First-principles data

1. amorphous InGaZnO4 (cooled at 270 K/ps), In atom (neighbours O at 2.08, 2.12, 2.21, 2.24, 2.28 and 2.31 Å; nearest metal In at 3.17 Å; 5.89 Å from the defect) at an O vacancy holding one H (charge 0; as H on metal; the missing O was bonded to 1 In, 1 Ga and 2 Zn; nearest metals Ga at 1.8 Å, Zn at 2.1 Å, In at 2.4 Å, Zn at 2.6 Å and Ga at 2.6 Å): LAK on r2SCAN geometries (remark: a learned potential made the glass; this form is never the stable one in HSE06) s-orbital spin population in the atom's PAW sphere 0.002 electrons, l = 1 projected spin population in the atom's PAW augmentation sphere 0.001 electrons, n$_{d}$↑ − n$_{d}$↓ in the atom's PAW sphere 0.001 electrons
2. pristine Ru(0001), inhibitor layer of benzaldehyde (bound by benzaldehyde → C7H5O* + ½ H2), in-plane cell area 1.57 nm²: optB88-vdW//r2SCAN+rVV10 (remark: r2SCAN+rVV10 missed its lab check on layers' densities and losses) reaction energy per molecule for raising the grafting density from 0 to 0.6 nm⁻² -2.58 eV, reaction energy per molecule for raising the grafting density from 0.6 to 1.3 nm⁻² -2.57 eV, reaction energy per molecule for raising the grafting density from 1.3 to 1.9 nm⁻² -2.51 eV, reaction energy per molecule for raising the grafting density from 1.9 to 2.5 nm⁻² -1.25 eV, reaction energy per molecule for raising the grafting density from 2.5 to 3.2 nm⁻² -0.38 eV
3. α-quartz SiO$_{2}$, oxygen-sulfur pair ($\mathrm{O_{i}}$–$\mathrm{S_{O}}$), charge 0, C1 symmetry, atom: the defect's O, with 1 Si and 1 S as neighbours: DFT-r2SCAN valence angle ∠(Si–O–S) 107 deg
4. amorphous HfO2 with 6.7 OH per nm², reaction O-H* + Ru(EtCp)2 → O-Ru(EtCp)* + EtCpH (Ru(EtCp)2 = bis(ethylcyclopentadienyl)ruthenium) at a full inhibitor layer of 3-hexyne (bound by hexyne + H* → C6H11*; 2.5 per nm²), less one molecule per cell,, 1.19 nm² cell: ωB97M-V//r2SCAN+rVV10 (remark: not checked against measurements; crowded by its periodic images; from a constrained structure, not a true saddle; one patch of a glass that a learned potential made) ΔE‡ (from the adsorbed state) 2.60 eV
5. Si(110), with one H on each top Si atom, etch step (*Si)(*SiH)2SiH + HF(g) + HF(g) → (*Si)(*SiH)2SiF + HF(g) + H2(g) (HF replacing H, with a second HF as the proton's relay), 1.25 nm² cell: HSE06-D3(BJ)//r2SCAN+rVV10 with a CCSD(T) cluster correction (remark: r2SCAN+rVV10 missed its lab check on barriers) intrinsic activation barrier (referenced to the adsorbed reactants) 1.72 eV, E(TS) − E(separated reactants) 1.34 eV, E(TS) − E(adsorbed products) 2.55 eV